DFT results

Within r²SCAN+rVV10 shifted to the HSE06 gap, PtIrI6Br (P312) is found to have a computed absorption onset relative to the band gap of 0.33 eV, a threshold energy for direct absorption of 10 per micrometer of 1.38 eV, an α_dir(589 nm) of 35 per μm and an ideal PCE at 0.5 μm absorber thickness (direct transitions only) of 22.7 %. NbCu₃Te₃Se (R3m, No. 160) was studied in r²SCAN+rVV10, where its volume equals 24.9 Å³/atom.